When the O atom (of those within 4 Å) whose 1s level changes most at an O vacancy (charge 0) in amorphous indium-gallium oxide (1:2 In:Ga) is calculated with r2SCAN with a full core hole (remark: such values missed their lab check; a learned potential made the glass; some sites may ionize in a larger cell; some sites include a lasting rearrangement of the glass), the mean O K-edge XAS centroid shift over 33 sites, relative to the same atom in the defect-free structure is -0.04 eV, the O K-edge XAS center-of-mass shift relative to the same atom with no defect (bottom of the range over 33 sites) is -0.50 eV, the first-moment (centroid) shift ΔE of the O K-edge absorption versus the same atom in the defect-free host, highest of 33 sites is 0.45 eV, the spread (1 s.d.) of the shift in the centre of gravity of the O K-edge absorption among 33 sites is 0.24 eV, the ΔE_centroid(O K-edge), defect minus pristine at the same atom, mean of 4 sites bonded to 3 Ga is -0.04 eV and the ⟨ΔE_centroid⟩ (O K-edge XAS, same atom with defect minus without, mean over the 9 sites bonded to 2 In and 1 Ga) is 0.08 eV. We ran r2SCAN on HSE06 geometries on Te on Si's site next to a vacancy of Si in diamond cubic Si (Fd-3m) (charge 0, spin 1, about C3v symmetry, nucleus: Si with 3 Si at 2.35 to 2.37 Å, with the most spin, mean of 3 alike) (remark: the ground state is unsure) and found that its site spin magnetisation (Voronoi-cell integration) is 0.359 electrons.